First-principles data

## clean (110) facet of W, reaction Mo(CO)6 → Mo(CO)5* + CO* at a full inhibitor layer of butanal (bound by butanal → C4H7O* + ½ H2; 4.0 per nm²), slab cell with a surface area of 1.48 nm²
optB88-vdW//r2SCAN+rVV10 results
remark: not checked against measurements; the inhibitors move aside, over an unknown barrier
reaction energy to the adsorbed products, relative to the separated reactants: -0.49 eV

## reaction Ti(NH2)(Cp)* + H* → Ti(NH2)* + CpH* on N/Ti-terminated TiN(100)
optB88-vdW//rev-vdW-DF2 results
remark: this method puts whole depositions too far uphill
ΔE of reaction with adsorbates at infinite separation: 2.29 eV